First-principles data

## BiS2 (C2/m)
r²SCAN+rVV10 results
formation energy: -0.34 eV/atom

## Ti6Sn4W3MoO32 (P1)
r²SCAN+rVV10 results
shear modulus: 77 GPa
Young's modulus: 197 GPa

## LiGaSi2O6 (C2/c)
hybrid DFT (HSE06) results
formation energy: -2.59 eV/atom

## NdBCTe (Cmce)
r²SCAN+rVV10 results
remark: 4f levels left out
theoretical band gap: 0.00 eV